C8H6ClI (P1, triclinic) | r2SCAN + SOC | valence spin splitting 2 meV | conduction spin splitting 5 meV
SrBiVO5 (P-1) | r2SCAN + SOC | valence spin splitting 0.00 meV | valence spin splitting coefficient α 0.00 eV Å | conduction spin splitting 0.00 meV | conduction spin splitting coefficient α 0.00 eV Å
C14H15N3O5S2 (P1, triclinic) | r2SCAN + SOC | valence spin splitting 0.00 meV | conduction spin splitting 0.00 meV
RaTeO3 (P2_1/m, monoclinic) | r2SCAN + SOC | valence spin splitting 0.00 meV | valence spin splitting coefficient α 0.00 eV Å | conduction spin splitting 0.00 meV | conduction spin splitting coefficient α 0.00 eV Å
RbKWS4 (P21/m) | r2SCAN + SOC | valence spin splitting 0.00 meV | valence spin splitting coefficient α 0.00 eV Å | conduction spin splitting 0.00 meV | conduction spin splitting coefficient α 0.00 eV Å
MgF2 (Pbcn, orthorhombic) | r2SCAN + SOC | valence spin splitting 0.00 meV | valence spin splitting coefficient α 0.00 eV Å | conduction spin splitting 0.00 meV | conduction spin splitting coefficient α 0.00 eV Å
ZrMo2O8 (Pmn2_1, orthorhombic) | r2SCAN + SOC | valence spin splitting 0.00 meV | conduction spin splitting 0.00 meV
TeSe3O9 (Cc, monoclinic) | r2SCAN + SOC | valence spin splitting 0.00 meV | conduction spin splitting 9 meV | conduction spin splitting coefficient α 0.08 eV Å